Simulation summary

Compound	Space group	System	Functional	Remark	Result
monoclinic ordered Ga0.125Al0.875N	Cm	interstitial silver atom, alloy with an ordered atomic arrangement	HSE	a lower state may be missing; this method missed its lab check on levels	emission linewidth at 300 K for electron capture by the +2 charge state 0.53 eV
zircon (ZrSiO4)	-	interstitial palladium atom	HSE	a lower state may be missing; this method missed its lab check on levels	free-to-bound emission linewidth at 300 K (hole capture in charge state 0) 0.71 eV
cubic ordered Mg0.75Cd0.25Te	P-43m	boron-for-tellurium substitution, alloy with an ordered atomic arrangement	DD-RSH-CAM	-	free-to-bound emission linewidth at 300 K (hole capture in charge state -1) 0.40 eV
HfSiO4	I41/amd	Sr on Hf's site	DD-RSH-CAM	a charge may not be stable	emission linewidth at 300 K for electron capture by the -1 charge state 0.86 eV
tetragonal ordered In0.5Al0.5P	P-4m2	sodium-for-aluminum substitution	HSE	-	emission linewidth at 300 K for electron capture by the -1 charge state 0.32 eV
yttrium aluminum garnet (Y3Al5O12)	-	iron-for-aluminum substitution, at the 24d position, 4 × O at ⟨d⟩ = 1.77 Å	DD-RSH-CAM	this method missed its lab check on levels	free-to-bound emission linewidth at 300 K (hole capture in charge state -1) 0.79 eV
MgZnSe2	P-4m2	Ru on Zn's site, an ordered alloy	DD-RSH-CAM	-	emission linewidth at 300 K for electron capture by the +1 charge state 0.31 eV
rutile GeO2	P42/mnm	Cd on Ge's site	DD-RSH-CAM	-	emission linewidth at 300 K for electron capture by the -1 charge state 0.63 eV
tetragonal BaTiO3	P4mm	interstitial Pd	DD-RSH-CAM	the perfect host is probably unstable at 0 K; a lower state may be missing; this method missed its lab check on levels	free-to-bound emission linewidth at 300 K (hole capture in charge state +1) 0.78 eV
trigonal yttrium oxide fluoride	-	cobalt-for-yttrium substitution	HSE	this method missed its lab check on levels	emission linewidth at 300 K for electron capture by the 0 charge state 0.81 eV
orthorhombic ordered Mg0.5Zn0.5O	Pmc21	lead-for-magnesium substitution, alloy with an ordered atomic arrangement	DD-RSH-CAM	-	free-to-bound emission linewidth at 300 K (hole capture in charge state +1) 0.71 eV
Ga3AlP4	P-43m	Ir on Al's site, an ordered alloy	HSE	a lower state may be missing; a charge may not be stable	emission linewidth at 300 K for electron capture by the +1 charge state 0.26 eV